DFT results

formula & symmetry & method & mean atomic volume [A^3/atom] \\
\hline
Ba₆TiSiO₁₀ & I4̄2m & MACE-MPA-0 (machine-learned potential) & 18.1 \\